Computed values

Formula & Symmetry & Theory & avg. distance from Si to its 4 NNs [Å] \\
\hline
Be2Si2P3Sb & C2 & HSE & 2.334 \\
monoclinic Cs$_{2}$SiS$_{3}$ & C2/m & r²SCAN & 2.143 \\